SevenNet-l3i5 (machine-learned potential) predicts that Sc₂FeCuCo₄C₂ (No. 139) (remark: doubtful: the cell and its end members may not have kept one structure) has a mixing energy relative to ScFeCo₂C and ScCuCo₂C in the P4/mmm structure of 2.892 meV per atom.